We ran r2SCAN on HSE06 geometries on the Hf–Hf complex (HfAl–HfAl) in alpha-Al2O3 (charge 0, spin 1, about Ci symmetry, nucleus: O with 3 Al at 1.83 to 1.98 Å and 1 Hf at 2.08 Å, 2.08 Å from the atom with the most spin, mean of 2 alike) (remark: the ground state is unsure; the sign means little, as η is near 1) and found that its quadrupole coupling eQVzz/h of ¹⁷O is -1.97 MHz.
When the Si–C complex (SiHf–CO) in polar orthorhombic HfO2 (Pca21) (charge -1, spin 1/2, on the O site with 4 Hf at a mean 2.18 Å, about C1 symmetry, nucleus: O with 3 Hf at 2.03 to 2.10 Å, 2.48 Å from the atom with the most spin) is calculated with r2SCAN on HSE06 geometries (remark: this charge is never the stable one; the electron may be partly the host's own), the quadrupole coupling eQVzz/h of ¹⁷O is -0.86 MHz and the net spin on the atom (in its Voronoi cell) is 0.068 electrons.
When Ag incorporated on the Zr sublattice (AgZr) in monoclinic ZrO2 (charge -2, spin 1/2, about C1 symmetry, nucleus: O with 3 Zr at 2.15 to 2.23 Å and 1 Ag at 2.21 Å, 2.21 Å from the atom with the most spin) is calculated with r2SCAN on HSE06 geometries, the quadrupole coupling eQVzz/h of ¹⁷O is -2.05 MHz and the net spin on the atom (in its Voronoi cell) is 0.126 electrons.
We ran r2SCAN on HSE06 geometries on As on Ge's site next to interstitial H in rutile GeO2 (P42/mnm) (charge +1, spin 1/2, about C1 symmetry, nucleus: O with 2 Ge at 1.87 to 1.92 Å and 1 As at 1.95 Å, 1.95 Å from the atom with the most spin) (remark: this charge is never the stable one) and found that its quadrupole coupling eQVzz/h of ¹⁷O is 8.57 MHz and its net spin on the atom (in its Voronoi cell) is 0.116 electrons.
When the W–Mg complex (WHf–MgHf) in ordered Hf0.5Zr0.5O2 (Pc) (polar orthorhombic phase, Hf and Zr in alternate (001) planes, charge -1, spin 1/2, about C1 symmetry, nucleus: O with 1 W at 1.92 Å and 2 Zr at 2.11 to 2.19 Å, 1.92 Å from the atom with the most spin) is calculated with PBEsol on HSE06 geometries (remark: the sign means little, as η is near 1), the quadrupole coupling eQVzz/h of ¹⁷O is 2.29 MHz.
We ran HSE06 hybrid DFT on Ag on Zn's site next to a vacancy of Zn in wurtzite ZnO (P63mc) (charge -2, spin 1/2, about Cs symmetry, nucleus: O with 4 Zn at 1.95 to 1.98 Å, 4.75 Å from the atom with the most spin, mean of 2 alike) and found that its quadrupole coupling eQVzz/h of ¹⁷O is 0.53 MHz, its field-gradient asymmetry η is 0.53, its net spin on the atom (in its Voronoi cell) is 0.007 electrons and its net p spin on the atom (in its PAW sphere) is 0.007 electrons.
When Ni incorporated on the Sn sublattice (NiSn) in rutile SnO2 (charge +1, spin 1/2, about C2v symmetry, nucleus: O with 1 Ni at 1.85 Å and 2 Sn at 2.11 Å, 3.78 Å from the atom with the most spin) is calculated with HSE06 hybrid DFT (remark: the sign means little, as η is near 1), the quadrupole coupling eQVzz/h of ¹⁷O is 9.72 MHz and the field-gradient asymmetry η is 0.95.
When Ru incorporated on the Ti sublattice (RuTi) in rutile (TiO2) (charge +2, spin 1, about C2 symmetry, nucleus: O with 1 Ru at 1.93 Å and 2 Ti at 1.98 to 2.03 Å, 1.93 Å from the atom with the most spin, mean of 2 alike) is calculated with r2SCAN on HSE06 geometries, the quadrupole coupling eQVzz/h of ¹⁷O is -3.60 MHz and the net spin on the atom (in its Voronoi cell) is 0.153 electrons.
We ran r2SCAN on HSE06 geometries on Si incorporated on the Y sublattice (SiY) in cubic Y2O3 (Ia-3) (charge +2, spin 1/2, on the Y site with 6 O at a mean 2.28 Å, about C1 symmetry, nucleus: O with 1 Si at 1.68 Å and 3 Y at 2.53 to 2.79 Å, 2.92 Å from the atom with the most spin) and found that its quadrupole coupling eQVzz/h of ¹⁷O is -3.82 MHz and its net spin on the atom (in its Voronoi cell) is 0.035 electrons.
We ran r2SCAN on HSE06 geometries on the vacancy–N complex (VIn–NO) in c-In2O3 (charge +1, spin 1/2, on the In site with 6 O at a mean 2.19 Å, about C1 symmetry, nucleus: O with 1 N at 1.36 Å and 2 In at 2.30 to 2.33 Å, 1.36 Å from the atom with the most spin, mean of 2 alike) (remark: this charge is never the stable one) and found that its quadrupole coupling eQVzz/h of ¹⁷O is -10.9 MHz and its net spin on the atom (in its Voronoi cell) is 0.119 electrons.
We ran r2SCAN on HSE06 geometries on the N–Li complex (NO–LiMg) in MgO (charge +3, spin 1/2, about Cs symmetry, nucleus: O with 1 N at 1.36 Å and 4 Mg at 2.13 to 2.41 Å, 1.36 Å from the atom with the most spin, mean of 2 alike) and found that its quadrupole coupling eQVzz/h of ¹⁷O is -12.5 MHz and its net spin on the atom (in its Voronoi cell) is 0.159 electrons.
We ran r2SCAN on HSE06 geometries on Fe on Ga's site next to Ge on Ga's site in beta-Ga2O3 (C2/m) (charge +1, spin 5/2, on the Ga site with 4 O at a mean 1.84 Å and the Ga site with 6 O at a mean 2.00 Å, about C1 symmetry, nucleus: O with 3 Ga at 1.87 to 2.09 Å and 1 Fe at 2.05 Å, 2.05 Å from the atom with the most spin) and found that its quadrupole coupling eQVzz/h of ¹⁷O is -2.52 MHz and its net spin on the atom (in its Voronoi cell) is 0.098 electrons.